Simulation summary

DFT-HSE06 run on MgBeGaF7 in P2_13 finished: average volume per atom = 14.6 Å³/atom
RPBE run on Mo3B2 in P4/mbm finished: RPBE adsorption energy difference E_ads(C) − E_ads(O) = 3.18 eV
DFT-r2SCAN run on PdPt3Pb4 in P2_1/m finished: formation energy = -0.24 eV atom⁻¹
DFT-r2SCAN run on CoSi in Cmcm finished: average volume per atom = 10.8 Å³/atom
RPA, on RPBE's structures run on IrGe2 in Fm-3m, (111) surface, sites: 2 finished: E_ads^RPA(CO) = -0.94 eV
DFT-PBEsol run on Hf6Sn3C4 in P-6m2 finished: formation energy = -0.83 eV atom⁻¹
DFT-PBEsol run on CsRbPdGe2 in P-1, (001) surface plane finished: vacuum work function = 1.61 eV
DFT-PBEsol run on In3Al3SiS8 in P222 finished: bulk modulus B_0 = 31 GPa